Calculated properties

| formula | case | theory | remark | Bader charge of the reacting Co atom at the transition state [e] | Bader charge of the reacting C atom at the transition state [e] | Bader charge of the reacting H atom at the transition state [e] |
|---|---|---|---|---|---|---|
| Co(0001) (clean surface) | reaction Ru(tmm)(CO)3 → C7H5O3Ru* + H* (by C-H scission; Ru(tmm)(CO)3 = tricarbonyl(trimethylenemethane)ruthenium) at a full inhibitor layer of 3-hexyne (bound by hexyne → C6H9* + ½ H2; 3.4 per nm²), less one molecule per cell,, cell footprint 1.47 nm² | r2SCAN+rVV10 | an unconfirmed saddle; the reference layer relaxed to a lower form | 0.06 | -0.43 | -0.09 |